Simulation summary

grumiplucite (Bi$_{2}$HgS$_{4}$) (C2/m) was studied in r2SCAN+rVV10, where its magnetic moment equals 0.00 μB/atom.

Within DFT (r2SCAN), Ce$_{6}$GdTh (I4mm) is found to have a magnetic moment of 0.93 μB/atom.

Within r2SCAN+rVV10, Rb2LuInBr6 (P21) is found to have a magnetic moment of 0.00 μB/atom.

AcCl$_{2}$F (P2$_{1}$/m) was studied in optB86b-vdW, where its magnetic moment equals 0.00 μB/atom.

Within r2SCAN+rVV10, sulvanite-type copper tantalum sulfide (P$\bar{4}$3m) is found to have a magnetic moment of 0.00 μB/atom.

Within hybrid DFT (HSE06), YCuMgS$_{3}$ (Cmcm) is found to have a magnetic moment of 0.00 μB/atom.

Within r2SCAN+rVV10, gold(III) bromide (AuBr$_{3}$) (P2$_{1}$/c) is found to have a magnetic moment of 0.00 μB/atom.

Within DFT (r2SCAN), ScTiW$_{2}$B$_{6}$ (I4$_{1}$md) is found to have a magnetic moment of 0.00 μB/atom.

Within r2SCAN+U, Li5Cr9O14 (Pm) (remark: the magnetic order is undecided) is found to have a magnetic moment of 0.11 μB/atom.

Li$_{2}$CuGeO$_{4}$ (P4/nmm) was studied in DFT (r2SCAN), where its magnetic moment equals 0.00 μB/atom.

SrLaNiO$_{4}$ (Cmmm) was studied in r2SCAN+U (remark: the magnetic order is undecided), where its magnetic moment equals 0.14 μB/atom.

strontium fluorochloride (SrClF) (R$\bar{3}$m) was studied in HSE06+D3, where its magnetic moment equals 0.00 μB/atom.

Within r2SCAN+U+rVV10, Cs$_{3}$FeCl$_{5}$ (P2$_{1}$/m) is found to have a magnetic moment of 0.00 μB/atom.

Within r2SCAN+rVV10, Zr$_{3}$Te$_{4}$S (R$\bar{3}$m) is found to have a magnetic moment of 0.00 μB/atom.

Within r2SCAN+U, BeMnSiO$_{4}$ (I$\bar{4}$) is found to have a magnetic moment of 0.00 μB/atom.

Within DFT (r2SCAN), PtHf$_{2}$O$_{6}$ (P4$_{2}$/mnm) is found to have a magnetic moment of 0.00 μB/atom.

Sr$_{2}$Ni$_{2}$GeP (Pnma) was studied in r2SCAN+rVV10 (remark: the magnetic order is undecided), where its magnetic moment equals 0.09 μB/atom.

AlK4O4Rb (No. 59) was studied in DFT (r2SCAN), where its magnetic moment equals 0.00 μB/atom.

ReMn$_{2}$H$_{6}$ (Fm$\bar{3}$m) was studied in r2SCAN+rVV10, where its magnetic moment equals 0.00 μB/atom.

Within r2SCAN+rVV10, MnBe$_{2}$P$_{2}$ (Ibam) is found to have a magnetic moment of 0.00 μB/atom.

K3As7 (P21/m) was studied in r2SCAN+rVV10, where its magnetic moment equals 0.00 μB/atom.

Within DFT (r2SCAN), Np$_{2}$Pt$_{3}$Si$_{4}$ (P2$_{1}$/c) (remark: the magnetic order is undecided) is found to have a magnetic moment of 0.90 μB/atom.

Within DFT (r2SCAN), Sr$_{2}$BN$_{2}$Br (R$\bar{3}$m) is found to have a magnetic moment of 0.00 μB/atom.

Nb$_{4}$SiTe$_{2}$S$_{2}$ (I4/mmm) was studied in r2SCAN+rVV10, where its magnetic moment equals 0.00 μB/atom.